Calculated properties

Compound  Symmetry  Case  Method  Remark  ΔE_sub [eV]
orthorhombic In3AlAs2Sb2  Pmm2  selenium atom occupying an arsenic lattice site (Se(As)) (next to 4 In), 1 in 8  optPBE-vdW  doubtful: it includes the strain energy of another functional's geometry  -0.22